{"compound": "C", "space_group": "Fd-3m", "system": "B on C's site next to O on C's site, charge -2, spin 1/2, about C1 symmetry, nucleus: C with 4 C at 1.47 to 1.55 Å, 1.47 Å from the atom with the most spin, the lower in isotropic coupling's size of 2 such", "method": "r2SCAN on HSE06 geometries", "remark": "in a test radical the isotropic part was over 25% off the all-electron value", "isotropic ¹³C hyperfine coupling a [MHz]": -25.8, "axial ¹³C hyperfine coupling b (A∥ = a + 2b) [MHz]": 1.00}
{"compound": "H-passivated Ge(001)-(2×1)", "system": "neutral N atom on Ge's site, lateral cell area of 1.28 nm²", "method": "r2SCAN+rVV10", "remark": "this method missed its lab check; includes a rearrangement of the surface; may include the trapping of the dopant's carrier", "segregation energy from the ninth atomic layer to the second atomic layer (negative if favourable) [eV]": -0.77, "segregation energy from the ninth atomic layer to the third atomic layer (between the dimer rows) (negative if favourable) [eV]": 0.33, "segregation energy from the ninth atomic layer to the fourth atomic layer (between the dimer rows) (negative if favourable) [eV]": 0.22}
{"compound": "monoclinic HfO₂", "space_group": "P2₁/c", "system": "hafnium-site lanthanum adjacent to a hydrogen interstitial, minimum-energy configuration at every charge state", "method": "r²SCAN", "remark": "the supercell may bias an open shell's anisotropy; not checked against measurements", "lowest principal value of the elastic dipole (positive if it expands the crystal) (charge +1, Fermi level at the valence band top) [eV]": 10.9, "middle principal value of the elastic dipole (positive if it expands the crystal) (charge +1, Fermi level at the valence band top) [eV]": 19.3, "highest principal value of the elastic dipole (positive if it expands the crystal) (charge +1, Fermi level at the valence band top) [eV]": 29.2}
{"compound": "interstitial O in amorphous In-Ga-Zn oxide (In:Ga:Zn = 1:3:2)", "system": "mean over sites", "method": "HSE06 (relaxed in HSE06) + transition-state theory with r2SCAN prefactors", "remark": "a learned potential made the glass; not checked against measurements; it may sooner change its charge at some sites; a lower hop is often missed", "log10 of the lowest-barrier hop's rate per second (charge -2, the spare oxide ion moves on, at 100 °C)": 0.3, "log10 of the lowest-barrier hop's rate per second (charge -2, the spare oxide ion moves on, at 250 °C)": 3.9, "log10 of the lowest-barrier hop's rate per second (charge -2, the spare oxide ion moves on, at 400 °C)": 5.9}
{"compound": "step TaCl* → Ta* + Cl* on the Al-terminated Al₃Ta(110) surface with an Al precoverage of 17.2 nm⁻²", "system": "lateral cell area: 1.4 nm²", "method": "rev-vdW-DF2", "remark": "a lower path, on which other bonds change too, may exist", "Ta-Cl distance in the transition state (breaking bond) [Å]": 3.52, "magnitude of the transition state's imaginary frequency (rigid slab) [cm-1]": 5, "net Bader charge on the adsorbate in the transition state [e]": -1.92, "zero-point correction to the forward barrier [eV]": -0.01}
{"compound": "the reaction Al(N(CH3)2)3I* → Al(N(CH3)2)2I* + N(CH3)2* on Al/Cu-terminated θ-CuAl2(101)", "method": "RPBE//rev-vdW-DF2", "remark": "this method puts whole depositions too far uphill", "reaction energy (each species adsorbed separately) [eV]": -0.81}
{"compound": "antipolar orthorhombic (Pbca) ZrO₂ with Sc on 6.25% of cation sites, compensating vacancies on 1.56% and uncompensated vacancies on 3.12% of O sites", "system": "σ = 0, single SQS configuration, Zr₃₀Sc₂O₆₁", "method": "PBEsol", "remark": "not checked against measurements", "energy relative to the polar Pca21 phase [meV per formula unit]": -8.9}
{"compound": "gaseous Cu(OH)", "system": "name: hydroxocopper", "method": "binary-encounter-Bethe (BEB) theory on G0W0 levels//ωB97X-D3(BJ)", "remark": "not checked against measurements", "peak total electron-impact ionization cross section [Å²]": 6.38, "electron energy at the peak of the ionization cross section [eV]": 114}